DFT results

AlBiPd<sub>6</sub> (#123)
functional: HSE06 hybrid DFT
theoretical band gap with spin-orbit coupling: 0.00 eV

GaNi<sub>6</sub>Sn (#123)
functional: r2SCAN meta-GGA
theoretical band gap with spin-orbit coupling: 0.00 eV

CaCo<sub>2</sub>PtSi<sub>2</sub> (#74)
functional: r2SCAN meta-GGA
theoretical band gap with spin-orbit coupling: 0.00 eV

Ag<sub>3</sub>AuPd<sub>2</sub> (#65)
functional: r2SCAN meta-GGA
theoretical band gap with spin-orbit coupling: 0.00 eV

AuLaZn<sub>3</sub> (#63)
functional: r2SCAN meta-GGA
theoretical band gap with spin-orbit coupling: 0.00 eV

IrSi<sub>2</sub>Y (#71)
functional: r2SCAN meta-GGA
theoretical band gap with spin-orbit coupling: 0.00 eV

O<sub>4</sub>PbPt<sub>2</sub> (#2)
functional: HSE06 hybrid DFT
theoretical band gap with spin-orbit coupling: 0.00 eV

LaIrBN (P4/nmm)
functional: r2SCAN meta-GGA
theoretical band gap with spin-orbit coupling: 0.00 eV

ErIrSn (#189)
functional: r2SCAN meta-GGA
remark: 4f levels left out
theoretical band gap with spin-orbit coupling: 0.00 eV

AuLaSiZn<sub>2</sub> (#44)
functional: r2SCAN meta-GGA
theoretical band gap with spin-orbit coupling: 0.00 eV

BiMg<sub>4</sub>Pd<sub>5</sub> (#123)
functional: r2SCAN meta-GGA
theoretical band gap with spin-orbit coupling: 0.00 eV

Sn2Te3 (Pnma)
functional: r2SCAN+rVV10
theoretical band gap with spin-orbit coupling: 0.00 eV